{"compound": "RbK₂P", "space_group": "Fm3̄m", "system": "temperature: 600, carriers: holes, doping: 21", "method": "r2SCAN meta-GGA", "POP share of the total hole scattering rate at 600 K (pure crystal) [%]": 88, "DP constant for holes [eV]": 1.5, "electronic contribution to the dielectric constant as entered in AMSET": 5.3}